First-principles data

Hf1 Te3 (P21/m) by r2SCAN+rVV10 => width of the hyperbolic energy window 0.38 eV, CIELAB chroma 8, lightness index L* 68, CIE a* 1, b* color value (+ yellow, − blue) 7, lowest plasma energy ħω_p over all polarisations 0.80 eV
delta-AlO(OH) (Pmn21) by optB86b-vdW => ρ 3.48 g/cc, energy relative to competing phases 21 meV/atom [experimental value: density 3.533 g/cm³ (δ)]
Al1 Os2 Ti1 (Fm-3m) by phonons alone in PBEsol, at 300 K => electron λ_mfp(300 K) 6.2 nm
NaCuTe (P63/mmc) by r2SCAN+rVV10 => net spin moment 0.00 μ_B/atom